Computed values

Task: estimate the r2SCAN result for low-temperature LaIr2Si2.
Answer: density of states within about 0.2 eV of the Fermi energy 0.342 states/eV per atom

Task: estimate the PBEsol result for cubic SrSn3Te4 (strontium tin telluride) (space group Pm-3m).
Answer: B0 45 GPa

Experimentally, Zr0.5Nb0.5C (alloy, Fm-3m) has a resistivity of 68 μΩ cm (before irradiation).
Q: What does PBEsol give for ZrNbC2 (space group Pmmn) (2 + 2 superlattice)?
A: The electrical resistivity at 300 K is 23.3 micro-ohm cm.

Task: estimate the PET-OMAD-S (machine-learned potential) result for ZrIr3 (space group Pm-3m) (on the lattice of TiIr3).
Answer: B0 387 GPa

Task: estimate the WC result for rhombohedral K2SrC2O6 (space group R-3m) (remark: doubtful: it includes the strain energy of another functional's geometry).
Answer: formation energy -2.07 eV/atom

Q: What does PBEsol give for tetragonal TaTiC2 (tantalum titanium carbide) (space group P-4m2) (same cell size and shape as TaSiC2)?
A: The density of states within about 0.2 eV of the Fermi energy is 0.340 states/eV per atom, the average electron speed at the Fermi level is 5.624 10⁵ m/s, the intraband plasma frequency ωp (isotropic average) is 4.991 eV, the ab-plane unscreened plasma frequency is 5.104 eV, the c-axis Drude plasma frequency is 4.757 eV and the orientationally averaged ρλ figure of merit is 11.89 10⁻¹⁶ Ω m².

Task: estimate the r2SCAN result for cubic AgCu2Ge (silver copper germanide) (space group Fm-3m).
Answer: volume 14.2 A^3/atom

Q: What does r2SCAN give for fluorite-type SrCl2 (space group Fm-3m)?
A: The directional harmonic mean hole mass ⟨1/mh*⟩⁻¹ is 1.101 m0.